Calculated properties

Within GGA-PBEsol, Mg₃YAu₄ (P4/mmm, no. 123) (remark: without LO-TO splitting) is found to have a highest-frequency Γ mode without LO–TO splitting of 257 cm-1.

Within r2SCAN+D3(BJ), TaMoS₃Te (P3m1, no. 156) ((0001) plane strained biaxially by -2%) is found to have a softest optical mode frequency at q = 0 (negative if unstable) of 27.14 cm-1.

Within r²SCAN, Ba₂Cu₂HfSeS₄ (C2/m, no. 12) is found to have a maximum phonon frequency at Γ (simulation cell) of 320.1 cm-1 and a ΔH_mix relative to Ba₂Cu₂HfS₅ (C2/m) and Ba₂Cu₂HfSe₅ (C2/m) of 11.76 meV atom⁻¹.

Within HSE, BaInPdCd (R3m, no. 160) is found to have a Debye temperature from elastic constants of 178.2 K.

Nb₂Ni (I4/mcm, no. 140) was studied in r²SCAN, where its average volume per atom equals 15.6 A^3/atom.

Sr2Mg2Au2Si3Ge (C2) was studied in HSE03, where its calculated energy band gap equals 0.00 eV.

Within PET-MAD-S 1.6 (machine-learned potential), InAlB₂Sb₃P (Pmm2, no. 25) is found to have a speed of sound (longitudinal, polycrystalline) of 4.773 km/s, a transverse elastic wave velocity in the polycrystal of 2.630 km/s and a Debye temperature from elastic constants of 310.0 K.

ReFeNi (P3m1, no. 156) was studied in GGA-PBEsol (remark: not the ground state; without LO-TO splitting), where its highest-frequency Γ mode without LO–TO splitting equals 267 cm-1.

Y₄Ru₃Pd (P4/mmm, no. 123) was studied in r²SCAN, where its average volume per atom equals 19.9 A^3/atom.

Within SCAN, InVO4 (Cmcm) (remark: doubtful: it includes the strain energy of another functional's geometry) is found to have a ΔH_f of -2.28 eV/atom.

Ba₂Zn₂SiIn (P6̄m2, no. 187) was studied in LDA, where its near-Fermi-level density of states (DOS, window half-width ≈ 0.2 eV) equals 0.559 states/eV per atom.

Ag₂CdGeS₂Te₂ (C2, no. 5) was studied in LDA, where its ΔH_f equals -0.24 eV/atom.

Pd₃Mg (I4/mmm, no. 139) was studied in r2SCAN-L, where its near-Fermi-level density of states (DOS, window half-width ≈ 0.2 eV) equals 0.662 states/eV per atom and its mean carrier speed at the Fermi energy equals 2.840 10⁵ m/s.

Within PET-MAD-S 1.6 (machine-learned potential), PtCdAgZn (P4mm, no. 99) (remark: without LO-TO splitting) is found to have a highest-frequency Γ mode without LO–TO splitting of 187 cm-1.

Within HSE, ordered K₀.₅Li₀.₅CuBr₂ (I222, no. 23) is found to have an average volume per atom of 29.4 A^3/atom.

Within N12, Cd4Zn2Se5Te (P3m1) (at 2 GPa) is found to have an average volume per atom of 26.4 A^3/atom.

Within rSCAN, ScAgGa (P-6m2) (+0.75% uniaxial strain along [1-100]) is found to have an average volume per atom of 18.5 A^3/atom.

Rb₂NaInBr₄ (P2/m, no. 10) was studied in GGA-PBEsol (remark: without LO-TO splitting), where its highest-frequency Γ mode without LO–TO splitting equals 125 cm-1.

Within LMBJ, Ga4SnSb2Te (I-42m) is found to have an electron effective mass m* of 0.04 m_0.

Within Stillinger-Weber (force field), ordered Cd₀.₅Hg₀.₂₅Zn₀.₂₅S (R3m, no. 160) is found to have a Voigt–Reuss–Hill shear modulus of 35.00 GPa, a Hill Young's modulus E_H of 90.53 GPa, a C11 of 125.6 GPa, a C12 of 47.69 GPa, a C13 of 45.69 GPa and a C33 of 127.5 GPa.

RbK₄AuP₂ (R3̄m, no. 166) was studied in r²SCAN, where its ΔH_f equals -0.49 eV/atom.

Within PET-OMAD-S (machine-learned potential), ordered CdS₀.₅Se₀.₂₅Te₀.₂₅ (R3m, no. 160) (+1.5% strain along [11̄00], no Poisson relaxation) is found to have an E_strain of 1.389 meV atom⁻¹ and a longitudinal stress in uniaxial tension (+) or compression (−) of 1.081 GPa.

Within LAK, Sn₂As₂STe₄ (P3̄m1, no. 164) is found to have a harmonic average of the effective mass of holes over crystal directions of 0.109 m_0.

Ti2MoS5Se (Cm) was studied in HSE06+D3(BJ), where its calculated energy band gap equals 0.00 eV.

Within HSE, Cs₂Cd₂SPo₂ (C2/m, no. 12) (+3% strain along [001], no Poisson relaxation) (remark: without LO-TO splitting) is found to have a highest-frequency Γ mode without LO–TO splitting of 300 cm-1.

Within MACE-MPA-0 (machine-learned potential), ordered Cs₀.₈Li₀.₂I (R3̄m, no. 166) is found to have an average volume per atom of 51.3 A^3/atom.

Within GGA-PBEsol, AgCu₃O₂ (P2, no. 3) is found to have an average volume per atom of 13.7 A^3/atom.

Within HSE, LaMgAg₂In₂ (P3̄m1, no. 164) is found to have a ΔH_f of -0.37 eV/atom.

Within HSE, Ag₂CuAl (Pmmm, no. 47) is found to have an average volume per atom of 15.5 A^3/atom.

Within EV93, Cd₆S₂Te₃Se (P1, no. 1) is found to have a calculated energy band gap of 1.20 eV.

Cd₅BeS₄Se₂ (Pmm2, no. 25) was studied in BEEF-vdW, where its average volume per atom equals 25.4 A^3/atom.

ReMo2S5Te (Cm) was studied in r2SCAN+D3(BJ), where its Mo–neighbour distance averaged over the 6 closest atoms equals 2.460 angstrom and its Re–neighbour distance averaged over the 6 closest atoms equals 2.438 angstrom.